Computed values

crystal & symmetry & case & method & remark & result \\
\hline
cubic boron phosphide & - & Ta$_{i}$ defect, 1E20 defects/cc, defect charge +1, free-carrier scattering off & HSE06 (partly with r2SCAN force constants) + T-matrix and Boltzmann transport & the same calculation in r2SCAN missed its lab check on dopants that give free carriers; from a small supercell, whose images affect the defect strongly & lattice thermal conductivity reduction at room temperature 85 %; thermal resistivity increment ΔW (300 K) 11 m K/kW \\
rutile titanium dioxide & P4$_{2}$/mnm & Ir$_{Ti}$ defect, charge +1, spin 1, approx. D2h & r2SCAN on HSE06 geometries & - & net spin magnetization summed over all Ir sites 1.07 electrons; net spin magnetization summed over all O sites 0.90 electrons; net spin magnetization summed over all Ti sites 0.03 electrons \\
uncovered InAs (110) crystal face & - & etch step *In + *AsH2 + HF(g) → *In-F + AsH3(g) (HF turning AsH2 into AsH3; once the site has reacted with 2 HF), simulation box with 1.57 nm² in-plane area & RPBE//r2SCAN+rVV10 & not checked against measurements & E$_{ads}$ of the reactant (negative if bound) -0.40 eV; overall reaction energy (isolated reactants to isolated products) 0.22 eV; net energy change from separated reactants to separated products at the best site located 0.06 eV; ΔE (separated reactants → adsorbed products) -0.10 eV; desorption energy E$_{des}$ of the volatile product 0.32 eV \\
Ga vacancy near the Al$_{2}$SiO$_{5}$/GaN(0001) interface & - & GaN (0001) Ga-face against Al$_{2}$SiO$_{5}$, interface 1, 3.5 Å into GaN, site bonded to 4 N & DFT-HSE06 & one site in one model; this method missed its lab check & effective correlation energy U for defect charge q = -1 0.34 eV; effective correlation energy U for defect charge q = -2 0.54 eV \\
amino-functionalized (001) facet of monoclinic-phase HfO$_{2}$, carrying 3.8 NH$_{2}$ bridges and 3.8 OH bridges per nm² & - & surface O atom (bonded to 2 Hf, and to Hf of the adsorbate; accepting an H bond from O; 0.4 Å below the adsorbate-free surface's top heavy atom) beside intact adsorbed HfCl4, 0.95 nm⁻² coverage & PBEsol ΔSCF on r2SCAN+rVV10 geometries & its lab check passed, but had no case like this; the surface is metastable, as it has a lower form & O 1s binding energy (referenced to the vacuum level of the adsorbate-free surface, calibrated to one measured line) 535.15 eV; O 1s chemical shift referenced to the substrate's own O 1s line 0.34 eV \\
OH-terminated amorphous InGaZnO$_{4}$ (6.9 OH nm⁻²) & - & band of the wag of SiH2 bonded to two O (one mode per cell) at the reacting site after the step O-SiH2(NHtBu)* + H2O → O-SiH2(OH)* + tBuNH2 (earlier: SiH2(NHtBu)2 binds at O-H and loses NHtBu as tBuNH2), computational cell 1.2 nm² in area & rev-vdW-DF2 & such values missed their lab check in r2SCAN+rVV10; one small patch, and a learned potential made the glass; the product may have lower forms & ω$_{harm}$ 897 cm^-1 \\
amorphous Ga$_{2}$O$_{3}$ (a-Ga$_{2}$O$_{3}$) & - & Ga atom (with a share of the trapped electrons; neighbours O at 1.94, 1.94, 1.96 and 2.10 Å; nearest metal Ga at 2.40 Å; 1.88 Å from the defect) at an O vacancy holding one H (charge -1; as H on metal; the missing O was bonded to 3 Ga; nearest metals Ga at 1.6 Å, Ga at 1.9 Å, Ga at 2.1 Å, Ga at 3.2 Å and Ga at 3.4 Å) & LAK ΔSCF on r2SCAN geometries & not checked against measurements; a learned potential made the glass; metals trap two of the electrons; without the cell's charged background, about 0.2 eV higher per unit of positive charge & Ga 2p chemical shift in binding energy, referenced to the average of all Ga sites in the defect-free film -0.25 eV \\
surface reaction Al(C$_{2}$H$_{5}$)$_{2}$Cl_ads → Al(C$_{2}$H$_{5}$)Cl_ads + C$_{2}$H$_{5}$_ads at the Al/Ru-terminated (110) surface of RuAl & - & - & RPBE//rev-vdW-DF2 & this method puts whole depositions too far uphill & reaction energy at infinite separation of the adsorbed species -0.16 eV \\
H-precovered Ru(0001) (9.8 H per nm²) with adsorbed Ru(CO)$_{4}$ & - & slab area 1.02 × 10⁻¹⁴ cm² per cell & rev-vdW-DF2 & a ligand is bound by another atom than usual; it may split as it lands & change in surface work function after adsorption 0.31 eV \\
V_O near the a-HfO$_{2}$/1L-WSe$_{2}$ interface & - & within a-HfO$_{2}$, 2.0 Å beyond interface 1, first shell of 3 Hf & HSE06+D3(BJ) & one site in one model; a metastable level; this method missed its lab check; includes rebonding & vertical 0 → +1 transition level above the valence band maximum of monolayer WSe$_{2}$ 0.66 eV; Franck-Condon relaxation energy in charge state +1 after the vertical transition from 0 0.94 eV; mass-weighted structural difference between the equilibrium geometries in charge states +1 and 0 8.5 amu^½ Å \\
4H-silicon carbide & - & Sc$_{Si}$–F$_{i}$ center, 4H polytype, charge -1, spin 1/2, on the quasi-cubic site of Si, about C1 symmetry, nucleus: F with 3 Si at 1.88 to 2.14 Å and 1 Sc at 2.11 Å, part of the defect, 2.21 Å from the atom with the most spin & DFT-HSE06 & this charge is never the stable one & local spin population from Voronoi analysis 0.022 electrons; l = 1 component of the spin population in the atom's PAW sphere 0.015 electrons \\
amorphous tin zinc oxide (Sn:Zn = 1:2 in atomic ratio) with interstitial hydrogen & - & simulation cell of 154 atoms, sample ID 5 & HSE06 + transition-state theory with r2SCAN prefactors & a learned potential made the glass; the activation energy is too high, to judge by measurements on In-Ga-Zn oxides & log₁₀ D$_{q}$ (cm² s⁻¹), q = +1, at 100 °C -15.5; log₁₀ D$_{q}$ (cm² s⁻¹), q = +1, at 200 °C -12.5; log₁₀ D$_{q}$ (cm² s⁻¹), q = +1, at 300 °C -10.6; log₁₀ D$_{q}$ (cm² s⁻¹), q = +1, at 400 °C -9.2 \\
substitutional carbon (C_O) with additional hydrogen near the a-Al$_{2}$O$_{3}$/a-InGa$_{3}$Zn$_{2}$O$_{8}$ heterointerface & - & distance from interface 1 into the amorphous InGa$_{3}$Zn$_{2}$O$_{8}$: 1.0 Å & DFT-r2SCAN & one site in one model; the passivant doesn't stay bonded at the defect; its depth differs with its charge; this method missed its lab check & O–H interatomic distance, q = +7 0.975 Å; harmonic ν(O-H) at charge state +7 3567 cm^-1; anharmonic ν(O-H), q = +7 3355 cm^-1; harmonic O–deuterium stretch wavenumber, q = +7 2597 cm^-1; anharmonic O-D stretch wavenumber at charge state +7 2484 cm^-1 \\
amorphous indium gallium oxide with an atomic In:Ga ratio of 2:1 & - & Ga atom (bonded to 5 O at 1.88 to 2.15 Å), defect-free, melt-quenched sample 7 & r2SCAN with semicore states & such values missed their lab check; a learned potential made the glass & ⁷¹Ga quadrupole coupling C_Q (eQV_zz/h) 24.4 MHz \\
hafnium carbide (HfC) & Fm$\bar{3}$m & Si diffusion by exchange with a vacancy, on the Hf sublattice, in a pair with one Hf vacancy & DFT-r2SCAN & this method missed its lab check; a lower path may be missing & Q at fixed vacancy concentration 2.21 eV \\
vanadium disilicide (VSi$_{2}$) & P6$_{2}$22 & free-standing (0001) slab, 1.9 nm thick,, conduction along [11$\bar{2}$0] at 300 K, 9 atomic planes thick & PBEsol on rescaled r2SCAN geometries & not checked against measurements & conductance per unit width in the ballistic limit (Fermi energy shifted by -0.2 eV) 8.57 G₀/nm; conductance per unit width in the ballistic limit (Fermi energy shifted by -0.1 eV) 8.31 G₀/nm; conductance per unit width in the ballistic limit (Fermi energy shifted by +0.1 eV) 8.44 G₀/nm; conductance per unit width in the ballistic limit (Fermi energy shifted by +0.2 eV) 7.90 G₀/nm \\
HF$_{2}$⁻-induced Si-H bond rupture in the SiH(GeH$_{3}$)$_{2}$-H cluster of SiGe, with NH$_{4}$⁺, in water & - & associative route in 1 M pre-associated etchant with 3 extra explicit solvent waters & r2SCAN-D4/SMD//B3LYP-D4 & this method missed its lab check; the change with temperature is unreliable & log₁₀(k$_{TST}$/s⁻¹) per bond (80 °C, [preassociated etchant] = 1 M) 0.7 \\
reaction Al(dmap)(CH3)2* → Al(CH3)2* + dmap* on Ni(111) & - & dmap: 1-dimethylamino-2-propoxide & harmonic transition-state theory on optB88-vdW//rev-vdW-DF2 & the same calculation in rev-vdW-DF2 missed its lab check on barriers; a pose with a barely broken bond is lower; only an estimate, as no saddle converged; further bonds break past the saddle & log10(k$_{f}$/s⁻¹) at 200 °C -0.7; log10(k$_{f}$/s⁻¹) at 300 °C 1.6; log10(k$_{f}$/s⁻¹) at 400 °C 3.2 \\
beta-silicon nitride & - & Ge$_{Si}$–Si$_{N}$ center, charge +2, spin 1/2, on the N site with 3 Si at a mean 1.74 Å, about Cs symmetry, nucleus: N with 3 Si at 1.74 to 1.75 Å, 2.74 Å from the atom with the most spin, mean of 2 alike & DFT-HSE06 & - & l = 1 component of the spin population in the atom's PAW sphere 0.048 electrons \\
reaction Ni(CH2CHCH2)(Cp)* → Ni(cyclo[CCHCHCHCH])(CH2CHCH2)* + H* on Si-terminated NiSi2(111) precovered with 5.2 H per nm² & - & slab area 1.15 × 10⁻¹⁴ cm² per cell & rev-vdW-DF2 & this method missed its lab check on clean surfaces' barriers; DFT didn't follow the whole path & E$_{TS}$ − E$_{IS}$, with the adsorbed reactant as initial state 0.90 eV; transition-state level on the energy profile, with the gas-phase reactant as zero -0.65 eV; ΔΔE_TS (covered − clean, each vs. gas phase) 0.08 eV \\
unpassivated Ge(100) p(2×2) surface with buckled dimers & - & reaction H2S → SH* + H* (dissociative adsorption), slab model with a 1.28 nm² lateral cell & HSE06-D3(BJ)//r2SCAN+rVV10 & r2SCAN+rVV10 missed its lab check on barriers & transition-state energy relative to the adsorbed state 0.32 eV; transition-state energy relative to the separated reactants -0.52 eV; reverse activation energy 1.00 eV \\
gaseous CrCl2 & - & name: chromium dichloride & binary-encounter-Bethe (BEB) theory on Hartree-Fock orbitals with an ωB97M-V threshold & not checked against measurements & total ionisation cross section σ$_{ion}$ for 12 eV electrons 0.131 Å² \\
surface reaction CH$_{3}$F_ads → CH$_{3}$_ads + F_ads on single-crystal Co(0001) & - & - & rev-vdW-DF2 & this method missed its lab check; the barrier may be too low, as DFT didn't follow the whole path & E$_{TS}$ − E$_{IS}$, with the adsorbed reactant as initial state 1.07 eV; transition-state level on the energy profile, with the gas-phase reactant as zero 0.85 eV \\
OH adsorbed on GaN(10-10), with one OH on each top Ga and one H on each top N & - & intact molecule, surface coverage 1.01 nm^-2 & RPBE-D3//r2SCAN+rVV10 & not checked against measurements; at best metastable, as a reacted form is lower in r2SCAN+rVV10 & adsorption energy (negative if bound) -0.53 eV \\